Computed values

DFT-HSE06 run on anatase TiO2, Ti vacancy, charge 0, spin 1, about C1 symmetry, nucleus: O with 2 Ti at 1.80 to 1.82 Å, 3.25 Å from the atom with the most spin (remark: the state is in doubt) finished: isotropic part of the ¹⁷O hyperfine tensor = -3.90 MHz, ¹⁷O anisotropic hfi parameter (A∥ − a)/2 = -1.31 MHz, eQV_zz/h at the ¹⁷O nucleus = -0.62 MHz, η = 0.62, N↑ − N↓ in the atom's Voronoi cell = 0.013 electrons, s-orbital spin population in the atom's PAW sphere = 0.001 electrons